harmonic transition-state theory on r²SCAN+rVV10//rev-vdW-DF2 gives the splitting of adsorbed TiI₂ into adsorbed TiI and one iodine adatom on the silicon-terminated (210) face of TiSi (axis lengths b < c < a) (remark: the same calculation in rev-vdW-DF2 missed its lab check on barriers) a log10 k_f(200 °C) in s⁻¹ of 0.8, a log10 k_f(300 °C) in s⁻¹ of 2.9, a log10 k_f(400 °C) in s⁻¹ of 4.4 and a base-10 logarithm of the per-site reverse rate constant in s⁻¹ at 300 °C and unit coverages of 10.2. harmonic transition-state theory on RPBE//rev-vdW-DF2 gives the SiFCH₃* → SiCH₃* + F* step on the Si-terminated PtSi(011) slab (axes b < a < c) a log10 k_f(200 °C) in s⁻¹ of 4.0, a log10 k_f(300 °C) in s⁻¹ of 5.5, a log10 k_f(400 °C) in s⁻¹ of 6.5 and a base-10 logarithm of the per-site reverse rate constant in s⁻¹ at 300 °C and unit coverages of 3.3. harmonic transition-state theory on optB88-vdW//rev-vdW-DF2 gives adsorbed RuO(OH) + adsorbed H → adsorbed RuO + adsorbed H₂O on Ru/Si-terminated CsCl-type RuSi(110) (remark: the same calculation in rev-vdW-DF2 missed its lab check on barriers; the saddle is only one stage's, and another may be higher; the barrier may be too low, as DFT didn't follow the whole path; DFT didn't follow the whole path) a base-10 logarithm of the per-site forward rate constant in s⁻¹ at 200 °C and unit coverages of 0.5, a base-10 logarithm of the per-site forward rate constant in s⁻¹ at 300 °C and unit coverages of 2.8, a base-10 logarithm of the per-site forward rate constant in s⁻¹ at 400 °C and unit coverages of 4.5 and a base-10 logarithm of the per-site reverse rate constant in s⁻¹ at 300 °C and unit coverages of 6.6. harmonic transition-state theory on RPBE//rev-vdW-DF2 predicts that the reaction Rh(cyclo[CH2CHCHCHCHCH])(MeCp)* → Rh(MeCp)* + cyclo[CH2CHCHCHCHCH]* on Rh(111) (remark: the barrier may be too low, as DFT didn't follow the whole path; the barrier may be far too high, as the path may not begin at the reactant's lowest pose) has a log10 k_f(200 °C) in s⁻¹ of 7.2, a log10 k_f(300 °C) in s⁻¹ of 8.2, a log10 k_f(400 °C) in s⁻¹ of 8.9 and a base-10 logarithm of the per-site reverse rate constant in s⁻¹ at 300 °C and unit coverages of -3.1.